First-principles data

Q: What does CCSD(T)//ωB97X-D3(BJ) give for the gas-phase dissociative electron attachment e⁻ + La(NH2)(OEt)2 → La(NH2)(OEt) + OEt⁻ (remark: not checked against measurements)?
A: The 0 K thermochemical limit for the reaction is 3.07 eV.

Q: What does B3LYP-D4/C-PCM with 12 explicit outer waters give for aqueous [Ta(C3H4O3)(OH)4]⁻ (octahedral, singlet, ligand bound by 1 alcohol O and 1 carboxyl O; ligand, in any protonation state: L-lactate)?
A: The mean interatomic distance from Ta to the ligand's alcoholic O is 1.978 angstrom, the average Ta–O(carboxyl) bond length is 2.150 angstrom, the mean Ta–O(hydroxo) distance is 1.981 angstrom, the number of hydrogen bonds donated to outer-sphere water molecules is 4 and the number of hydrogen bonds donated to the solute by outer-shell water molecules is 8.

Q: What does r2SCAN+rVV10 give for a substrate-free Hf0.5Zr0.5O2 film with a thickness of 8 cation layers, cut parallel to the (011) plane of the polar Pca21 crystal (alternating hafnium and zirconium planes, polar along c, strained -3% in both in-plane directions, both faces bare) (remark: not checked against measurements; includes the effect of the field from its faces' net charge; it may have no barrier to the lower form; only metastable)?
A: The half the slab's total excess 2D stress along the 5.09 Å lattice vector (tensile positive) is 0.62 N/m, the excess stress per surface transverse to the 5.09 Å cell edge (positive values tensile) is 5.14 N/m and the excess shear stress per face along the 5.09 Å cell edge (absolute value) is 0.79 N/m.

Task: estimate the HSE06-D3(BJ) on r2SCAN+rVV10 geometries result for an antiparallel bilayer of CdI2-type ZnCl2 on GaS sliding from AbbA BaC to AbbA CbA stacking (site order bottom to top, uppercase = anion, coherently strained layers) (remark: not checked against measurements).
Answer: change in the electrostatic potential step (top vacuum minus bottom vacuum) 9.9 mV and 2D switchable OOP polarization (half the absolute change in dipole moment per area) 0.044 pC/m

Q: What does PBEsol + harmonic transition-state theory on rescaled r2SCAN geometries and vibrations give for S migration by the interstitial mechanism in TiSi2 (Cmcm) (on the way S takes a site of Si and pushes that atom out, in the fastest direction, along [001]) (remark: not checked against measurements; an unconverged hop may be higher; most of the impurity would be trapped at vacancies, so a measured diffusivity would be lower)?
A: The common logarithm of the diffusion constant in m² s⁻¹ at 100 °C is -19.1, the common logarithm of the diffusion constant in m² s⁻¹ at 400 °C is -13.4, the common logarithm of the diffusion constant in m² s⁻¹ at 800 °C is -10.8, the apparent activation energy of the diffusion coefficient at 400 °C is 0.93 eV and the log₁₀[D₀/(m² s⁻¹)] at 400 °C is -6.4.

Q: What does DFT-r2SCAN give for a freestanding 0.18 nm (100) film of trimolybdenum silicide (Pm-3n, no. 223) (thickness 1 atomic layer(s), Mo/Si surfaces on both sides) (remark: not checked against measurements; partly reconstructed from the ideal cut; magnetic here, unlike the bulk, perhaps spuriously)?
A: The per-atom excess energy E_exc vs. bulk (0 K, extra atoms vs. diamond Si) is 2.665 eV atom⁻¹ and the excess energy per unit nominal surface area at 0 K with diamond-structure silicon as the reference for surplus atoms is 2.68 J/m2.

Q: What does DFT-r2SCAN give for an O atom (bonded to 4 Zn; to 5 Zn without the defect; 3.14 Å from the defect) at interstitial H (charge +1; as a hydroxyl; nearest metals Zn at 2.3 Å, Zn at 2.3 Å, Zn at 2.4 Å, Zn at 2.6 Å and Zn at 2.9 Å) in amorphous Ga-Zn oxide (Ga:Zn = 1:5) (remark: such values missed their lab check; a learned potential made the glass)?
A: The C_Q(¹⁷O) is -2.78 MHz and the electric-field-gradient (EFG) asymmetry η is 0.67.

Task: estimate the DFT-r2SCAN result for interstitial Cl near the interface of amorphous SiO2 on amorphous InGaZnO4 (0.1 Å into the amorphous InGaZnO4 from interface 2, bonded to 1 O at charge +1, bonded to 1 In + 1 Si at charge -1, Fermi level at the VBM of amorphous InGaZnO4, against Cl2 molecules) (remark: one site in one model; not checked against measurements).
Answer: formation energy of the +1 charge state 0.38 eV, formation energy of the 0 charge state 1.31 eV and formation energy of the -1 charge state 1.53 eV

Task: estimate the LC-ωPBE-D3(BJ)/SMD//B3LYP-D4 result for water attack on cluster-modeled InN (In(OH)F(H2O)-NHIn(OH)2(H2O)) with In-N bond rupture in aqueous solution (neat H₂O, hydrolytic route, 3 added explicit H₂O) (remark: this method missed its lab check; the change with temperature is unreliable; the metal has fewer neighbors than in many solids, so may react far more easily than its film; the metal may hold too few waters; ωB97M-V's barriers on metals are below measured ones; forms with a further bridge, which can be much lower, were left out).
Answer: log₁₀(k_TST/s⁻¹) per bond (pure H₂O, 80 °C) 3.2

Q: What does HSE06 on r2SCAN geometries give for an In atom (bonded to 6 O; 3.64 Å from the defect) at interstitial H (charge +1; as a hydroxyl; nearest metals Ga at 2.4 Å, Zn at 2.6 Å, In at 2.7 Å, Ga at 3.2 Å and Zn at 3.3 Å) in low-density a-InGaZnO4 (ρ = 4.75 g/cm³) (remark: such values missed their lab check, which had only other elements; a learned potential made the glass; includes a lasting rearrangement of the glass)?
A: The quadrupole coupling constant C_Q of ¹¹⁵In is -202 MHz.

Q: What does r2SCAN+rVV10 give for the band of the C-H stretch of CH3 bonded to N (the higher in wavenumber of 2 such; 2 modes per cell) at the reacting site before the step SiMe3* → SiMe2* + Me* (earlier: SiMe3(NMe2) dissociates at its bond to NMe2) on clean (0001) surface of ruthenium (cell area 1.0 nm²) (remark: such values missed their lab check in r2SCAN+rVV10)?
A: The min. harmonic freq. in the band is 2962 cm^-1 and the ω_harm (highest mode of the band) is 2968 cm^-1.

Q: What does PBEsol on r2SCAN geometries give for Ga migration by the interstitial mechanism in MoSi2 (I4/mmm) (remark: not checked against measurements; may not be converged with the cell's size)?
A: The solution energy at the highest saddle point, relative to bulk Ga is 5.89 eV.